{"compound": "Zn4Se3Cl2", "space_group": "Pmn21", "method": "r²SCAN+rVV10", "E_form [eV atom⁻¹]": -0.95}
{"compound": "Hf7Li8N12", "space_group": "C2/m", "system": "neutral N vacancy (V(N)), N-rich", "method": "LDA", "ΔEf [eV]": 3.62}
{"compound": "ordered Ba0.5Ca0.5H2", "space_group": "P21/c", "method": "r²SCAN", "calculated VBM–CBM gap [eV]": 3.09}
{"compound": "Zn8B12O25", "space_group": "Amm2", "method": "r²SCAN+rVV10", "volume [Å³/atom]": 9.0}